Formula  Symmetry  Theory  Mixing energy relative to Cu₂GeS₃ and Ag₂GeS₃ in the Imm2 structure [meV/atom]
CuAgGeS₃  P1  r2SCAN  0.177